DFT results

crystal  system  functional  remark  result
(100)-oriented Si0.5Ge0.5 with a 2×1 surface whose dimer atoms each carry one Cl  etch step (*Ge)(*Si)(*SiCl)GeCl + HCl(g) → (*Ge)(*Si)GeCl2 + *SiHCl (HCl breaking the Ge-Si dimer bond), at the Ge that starts bonded to Cl at 2.16, Si at 2.41, Si at 2.47 and Ge at 2.44 Å, whose 2.47 Å bond breaks, 1.22 nm² cell  r2SCAN+rVV10  one random arrangement of the alloy  Ge-Cl distance at the transition state (a bond that the reaction forms) 2.61 Å; Si-H distance at the transition state (a bond that the reaction forms) 1.88 Å; scissile Cl–H bond length in the transition structure 1.48 Å; scissile Ge–Si bond length in the transition structure 3.01 Å; lower limit of the transition-state imaginary vibrational frequency 748 1/cm
(2×1)-reconstructed Ge(100) surface with each dimer atom capped by a single H  etch step (*Ge)2(*GeH)GeF + HCl(g) → (*Ge)2GeClF + *GeH2 (HCl breaking the Ge-Ge dimer bond), periodic slab with a lateral area of 1.28 nm²  r2SCAN+rVV10  -  Ge-Cl distance at the transition state (a bond that the reaction forms) 2.73 Å; Ge-H distance at the transition state (a bond that the reaction forms) 2.10 Å; scissile Cl–H bond length in the transition structure 1.39 Å; TS bond distance of the Ge–Ge bond cleaved in the reaction 3.13 Å; lower limit of the transition-state imaginary vibrational frequency 231 1/cm
hydroxylated (101) face of α-cristobalite (SiO2) bearing 4.9 Q³ silanols per nm²  etch step (*O)3GeF + HCl(g) → (*O)2GeClF + *OH (HCl breaking the Ge-O back bond; Ge in place of the reacting Si atom), periodic slab with a lateral area of 1.63 nm²  r2SCAN+rVV10  -  Ge-Cl distance at the transition state (a bond that the reaction forms) 2.65 Å; O-H distance at the transition state (a bond that the reaction forms) 1.08 Å; scissile Cl–H bond length in the transition structure 1.69 Å; scissile Ge–O bond length in the transition structure 1.86 Å
mono-Cl-terminated Si(100)-(2×1) (one Cl bonded to each dimer atom)  etch step (*Si)2(*SiCl)GeCl + HCl(g) → (*Si)(*SiCl)GeCl2 + *SiH (HCl breaking the Ge-Si back bond; Ge in place of the reacting Si atom), lateral cell area of 1.18 nm²  r2SCAN+rVV10  -  germanium-chlorine distance in the transition-state geometry, for the bond that forms 3.01 Å; silicon-hydrogen distance in the transition-state geometry, for the bond that forms 1.68 Å; r(Cl-H) at the TS, bond broken 1.83 Å; r(Ge-Si) at the TS, bond broken 2.77 Å; lower limit of the imaginary vibrational frequency at the transition state 486 1/cm